Computed values

trigonal intermetallic Ag₃Zn₄Ga₂ (space group P3m1, No. 156) / r2SCAN meta-GGA / mean Bader charge (Ag) -0.18 e / mean Bader charge (Zn) 0.12 e / mean Bader charge (Ga) 0.03 e
cubic intermetallic Ca₁₂Ag₆Al (space group Im3̄, No. 204) / r2SCAN meta-GGA / mean Bader charge (Ca) 1.20 e / mean Bader charge (Ag) -1.82 e / mean Bader charge (Al) -3.24 e
tetragonal InRuSbO₆ (space group P4₂nm, No. 102) / r2SCAN meta-GGA / mean Bader charge (In) 2.04 e / mean Bader charge (Ru) 1.95 e / mean Bader charge (Sb) 3.03 e / mean Bader charge (O) -1.17 e
triclinic intermetallic Ni₆Pt₅ (space group P1, No. 1) / r2SCAN meta-GGA / mean Bader charge (Ni) 0.35 e / mean Bader charge (Pt) -0.42 e
monoclinic Tl₃CeU₂Se₆ (thallium cerium uranium selenide) (space group C2/m, No. 12) / r2SCAN+rVV10 / mean Bader charge (Tl) 0.55 e / mean Bader charge (Ce) 1.75 e / mean Bader charge (U) 1.83 e / mean Bader charge (Se) -1.18 e
Ba6P2Br3Cl (space group C2/m) / r2SCAN+rVV10 / mean Bader charge (Ba) 1.28 e / mean Bader charge (P) -1.96 e / mean Bader charge (Br) -0.93 e / mean Bader charge (Cl) -0.97 e
cubic intermetallic CaPd₃ (space group Pm3̄m, No. 221) / r2SCAN meta-GGA / mean Bader charge (Ca) 1.34 e / mean Bader charge (Pd) -0.45 e
tetragonal intermetallic Sc₁₂IrIn₃ (space group P4/mmm, No. 123) / r2SCAN meta-GGA / mean Bader charge (Sc) 0.94 e / mean Bader charge (Ir) -3.53 e / mean Bader charge (In) -2.38 e